Calculations on single V atom on free-standing ML 1H-WSe₂ with an in-plane Se divacancy, both vacancies in the top face at adjacent sites (activated state for permeation through the membrane) with r2SCAN+rVV10 yield a signed height from the midplane of the layer, positive above of -2.08 Å, a Bader partial charge of vanadium of 1.07 e, a local magnetic moment on the V atom from Hirshfeld partitioning of 1.22 Bohr magnetons, a M_tot of 1 Bohr magnetons, a minimum V–Se distance of 2.28 Å and a minimum V–W distance of 2.33 Å. With r2SCAN+rVV10, we obtain for one yttrium atom on an unsupported hexagonal BN monolayer with a 21.8° tilt boundary of five- and seven-membered rings, with N-N bonds (relaxed adsorption geometry, approach from above) (remark: this method missed its lab check) a signed height from the midplane of the layer, positive above of 2.17 Å. With r2SCAN+rVV10, we obtain for one Ga atom on free-standing monolayer 1H-MoSe2 with O in place of one Se of the upper face (where it lands from above) (remark: this method missed its lab check) a signed height from the midplane of the layer, positive above of 2.99 Å.